{"formula": "Cs2MgHF3", "sg": "Immm", "xc": "r2SCAN", "electron band mass [m_0]": 0.70}
{"formula": "NiRh3Pt4", "sg": "I4/mmm", "xc": "r2SCAN", "DOS at EF [per eV per atom]": 1.22}